Computed values

At the r2SCAN level, Ga5Al3N6As2 [P3m1] shows a density of states N(E) averaged over approximately E_F ± 0.4 eV of 0.089 states/eV per atom.
At the GAM level, an arsenic-on-selenium substitution (AsSe) (site 3 of 3) in NbMo3S2Se6 [P-6m2] (1 in 18) shows a density of states N(E) averaged over approximately E_F ± 0.4 eV of 0.353 states/eV per atom.
At the optB88-vdW level, Ta2Nb4C3N3 [P-3m1] shows a density of states N(E) averaged over approximately E_F ± 0.4 eV of 0.323 states/eV per atom.
According to HSE06, an yttrium-on-barium substitution (YBa) in Ba2Au3SnSb4 [C222] (1 in 6) has a density of states N(E) averaged over approximately E_F ± 0.4 eV of 0.228 states/eV per atom.
At the r2SCAN level, a neutral Hf-on-Co antisite (9-fold site) in HfCoAl [P31m] (27-atom cell) shows a density of states N(E) averaged over approximately E_F ± 0.4 eV of 0.613 states/eV per atom.
According to PBEsol, a cadmium-on-gold substitution (CdAu) (9-fold site) in SrAu4Zn6 [P-6m2] (12.5% Cd) has a density of states N(E) averaged over approximately E_F ± 0.4 eV of 0.368 states/eV per atom.
According to LDA, neutral arsenic on the aluminum site (AsAl) (4-fold site) in In3AlN2As2 [Pm] (32-atom cell) has a density of states N(E) averaged over approximately E_F ± 0.4 eV of 0.111 states/eV per atom.
According to HSE12s, SrPt2Si [P6222] has a density of states N(E) averaged over approximately E_F ± 0.4 eV of 0.305 states/eV per atom.
At the PBEsol level, a neutral silver vacancy defect (VAg) in Ag2Al3 [R-3m] (35-atom cell) shows a density of states N(E) averaged over approximately E_F ± 0.4 eV of 0.324 states/eV per atom.
According to r2SCAN, Ru2Co3Cu5 [P-6m2] has a density of states N(E) averaged over approximately E_F ± 0.4 eV of 0.655 states/eV per atom, a spin polarisation in the vicinity of the Fermi level of -8.41 % and a maximum site-projected spin moment of 1.723 Bohr magnetons.
According to OFR2, a neutral hydrogen interstitial defect (H_i) in Ba2PdAg3Sb4 [P-4m2] (30-atom cell) (remark: doubtful) has a density of states N(E) averaged over approximately E_F ± 0.4 eV of 0.370 states/eV per atom.
At the r2SCAN level, V2Co2Zn [P4/mbm] shows a density of states N(E) averaged over approximately E_F ± 0.4 eV of 0.722 states/eV per atom.
At the HSE06 level, a neutral Mn vacancy in MnWN2 [P63/mmc] (32-atom cell) shows a density of states N(E) averaged over approximately E_F ± 0.4 eV of 0.157 states/eV per atom, a spin polarisation in the vicinity of the Fermi level of 94.97 %, a total spin magnetic moment of the cell of 33 Bohr magnetons and a maximum site-projected spin moment of 4.044 Bohr magnetons.
At the HSE06 level, TiIr5 [Cmmm] shows a density of states N(E) averaged over approximately E_F ± 0.4 eV of 0.600 states/eV per atom.
According to r2SCAN, a neutral Sn vacancy in SnSb11 [P3m1] (48-atom cell) has a density of states N(E) averaged over approximately E_F ± 0.4 eV of 0.312 states/eV per atom.
At the r2SCAN level, a titanium-on-silicon substitution (TiSi) in Co3Si [P63/mmc] (1 in 6) shows a density of states N(E) averaged over approximately E_F ± 0.4 eV of 1.071 states/eV per atom.